DFT results

compound & symmetry & system & functional & result \\
\hline
PdAu2 & Cmcm & - & RPA@r2SCAN & enthalpy of formation -0.1 eV/atom \\
NbNi$_2$Cu$_3$Al$_2$ & P3m1 & - & MS2 & N(E) within ~0.2 eV of E$_F$ 0.503 states/eV per atom \\
antiperovskite Co$_3$CuN & - & - & TASK & net magnetic moment μ 1.0 μB/atom \\
Sr2MgHg3 & Cm & - & PET-OMat-S (machine-learned potential) & bulk modulus B 28 GPa \\
Pd$_8$Al & I4/mmm & at 6 GPa & DFT (PBEsol) & mean atomic volume 14 Å³/atom \\
Ta$_4$Te$_7$S & Pm & biaxially strained by +4.5% in the (001) plane & optB88-vdW & N(E) within ~0.4 eV of E$_F$ 0.585 states/eV per atom \\
AuSi & P6$_3$/mmc & - & WC & mean atomic volume 18 Å³/atom \\
InGa$_4$AlP$_6$ & Pmm2 & - & GFN1-xTB (tight binding) & bulk modulus B 72 GPa \\